Simulation summary

| Compound | Symmetry | Functional | Energy of mixing from Mg2LaPt2 and Ca2LaPt2 in the I4/mmm structure [meV/atom] |
|---|---|---|---|
| orthorhombic Pt₂LaMgCa | F222 | SevenNet-l3i5 (machine-learned potential) | 11.91 |